Simulation summary

According to HSE06-D3(BJ)//r2SCAN+rVV10 with a ωB97M-V cluster correction, the etch step (*O)SiF3 + H2O(g) → *OH + SiF3(OH)(g) (H2O breaking the last Si-O back bond; once the site has reacted with 2 HF) on α-cristobalite SiO2(101) with 4.9 × 10¹⁴ NH2 cm⁻² (in-plane cell area of 1.63 nm²) (remark: not checked against measurements; a better way to the gas may need less; the surface is metastable, as it has a lower form) has a desorption energy of the gaseous product of 0.83 eV.